Calculated properties

Pollmann-Büttner model on r2SCAN+rVV10, with the ions' screening run on AlPO4 (I-4) finished: direct exciton binding energy including phonon screening = 0.9526 eV, direct-exciton radius r_exc including lattice polarization = 2.4 Å
Pollmann-Büttner model on r2SCAN+rVV10, with the ions' screening run on wolframite-type ScTaO4 (P2/c) finished: direct exciton binding energy including phonon screening = 0.1635 eV, direct-exciton radius r_exc including lattice polarization = 3.3 Å